Calculated properties

We ran HSE06 on a Li–Al defect pair (Li_{i}–Al_{Si}) in α-quartz O2Si (charge -1, spin 1/2, about C1 symmetry, nucleus: Al with 4 O at 1.70 to 1.76 Å and 1 Li at 2.56 Å, part of the defect, 5.06 Å from the atom with the most spin) (remark: this charge is never the stable one; the sign means little, as η is near 1) and found that its quadrupole coupling eQVzz/h of ²⁷Al is 7.73 MHz and its field-gradient asymmetry η is 0.94.

We ran r2SCAN on HSE06 geometries on Cr on Al's site in wurtzite AlN [P63mc] (charge +1, spin 1, about C3v symmetry, nucleus: Al with 4 N at 1.88 to 1.92 Å, 4.95 Å from the atom with the most spin) and found that its quadrupole coupling eQVzz/h of ²⁷Al is 3.51 MHz and its net spin on the atom (in its Voronoi cell) is 0.000 electrons.

When a Ga–C defect pair (Ga_{Al}–C_{Al}) in alpha-Al2O3 (charge +3, spin 1, about C1 symmetry, nucleus: Al with 6 O at 1.83 to 2.00 Å, 3.26 Å from the atom with the most spin) is calculated with DD-PBE0 on HSE06 geometries (remark: the sign means little, as η is near 1), the quadrupole coupling eQVzz/h of ²⁷Al is -2.85 MHz.

We ran PBEsol on HSE06 geometries on Al on Si's site next to interstitial H in ZrSiO4 [I41/amd] (charge -1, spin 1/2, about C1 symmetry, nucleus: Al with 4 O at 1.71 to 1.78 Å, part of the defect, 3.86 Å from the atom with the most spin) (remark: this charge is never the stable one) and found that its quadrupole coupling eQVzz/h of ²⁷Al is -11.7 MHz and its net spin on the atom (in its Voronoi cell) is 0.000 electrons.

We ran PBEsol on HSE06 geometries on Al on Ga's site next to Fe on Ga's site in wurtzite GaN [P63mc] (charge 0, spin 5/2, about C1 symmetry, nucleus: Al with 4 N at 1.89 to 1.91 Å, part of the defect, 3.18 Å from the atom with the most spin) and found that its quadrupole coupling eQVzz/h of ²⁷Al is 0.74 MHz and its net spin on the atom (in its Voronoi cell) is 0.015 electrons.

When Al on Zr's site next to Cl on O's site in monoclinic ZrO2 [P21/c] (charge -1, spin 1/2, on the O site with 3 Zr at a mean 2.09 Å, about C1 symmetry, nucleus: Al with 5 O at 1.82 to 2.03 Å and 1 Cl at 2.33 Å, part of the defect, 4.64 Å from the atom with the most spin) is calculated with DD-PBE0 on HSE06 geometries (remark: the sign means little, as η is near 1), the quadrupole coupling eQVzz/h of ²⁷Al is -4.06 MHz.

When a F–Al defect pair (F_{O}–Al_{Ti}) in tetragonal O3SrTi [I4/mcm] (charge +1, spin 1/2, on the O site with 4 Sr and 2 Ti at a mean 2.49 Å, about C1 symmetry, nucleus: Al with 5 O at 1.87 to 1.88 Å and 1 F at 2.00 Å, part of the defect, 1.87 Å from the atom with the most spin) is calculated with r2SCAN on HSE06 geometries (remark: some of the distortion may be the host's own), the quadrupole coupling eQVzz/h of ²⁷Al is 6.95 MHz and the net spin on the atom (in its Voronoi cell) is -0.010 electrons.